Q: What does r2SCAN give for migration of the S interstitial in TiAl3 in I4/mmm (remark: not checked against measurements)?
A: The classical (001) in-plane migration barrier (no ZPE) is 0.64 eV and the migration energy Em within the (001) plane including zero-point energy is 0.62 eV.